When an isolated Ru adatom on Cu(100) with 25% Cr in the top layer is calculated with transition-state theory on RPBE with PBEsol's prefactor (remark: not checked against measurements; functionals disagree on its spin; the added element's arrangement is assumed; the prefactor is assumed, and may be tenfold off), the rate per path of exchange with a surface atom (25 °C) is 0.38 s⁻¹, the rate per path of exchange with a surface atom (100 °C) is 160 s⁻¹, the rate per path of exchange with a surface atom (250 °C) is 160000 s⁻¹ and the rate per path of exchange with a surface atom (400 °C) is 7.1e+06 s⁻¹.